Simulation summary

SrZrSe2 (P63/mmc) | DFT (r2SCAN) | formation energy: -1.70 eV atom⁻¹
W3Cu (Immm) | PET-OMat-S (machine-learned potential) | formation energy: 0.33 eV atom⁻¹
NbAlCo4 (F-43m) | RPA@PBEsol (remark: doubtful: it includes the strain energy of another functional's geometry) | formation energy: -0.14 eV atom⁻¹
Ga4PAsSb2 (Amm2) | PET-OMAD-S (machine-learned potential) | formation energy: -0.20 eV atom⁻¹
VTa2N3 (R32) | LAK | formation energy: -1.24 eV atom⁻¹
BaB2PbO6 (R-3) | WC (remark: doubtful: it includes the strain energy of another functional's geometry) | formation energy: -2.19 eV atom⁻¹
K2ScH5 (P4/mmm) | SevenNet-0 (machine-learned potential) | formation energy: -0.27 eV atom⁻¹
Mg2Sc2Ir4B (I4/mmm) | DFT-LDA (remark: doubtful: it includes the strain energy of another functional's geometry) | formation energy: -0.67 eV atom⁻¹
Be2SnGeBi2As2 (C2) | SG4 | formation energy: 0.12 eV atom⁻¹
LaCoIn5 (P4/mmm) | SCAN+rVV10 | formation energy: -0.38 eV atom⁻¹
FrCsRb2Pt2H4 (Amm2) | hybrid DFT (HSE06) | formation energy: -0.33 eV atom⁻¹
RbSnGaF6 (P1) | WC (remark: doubtful: it includes the strain energy of another functional's geometry) | formation energy: -2.56 eV atom⁻¹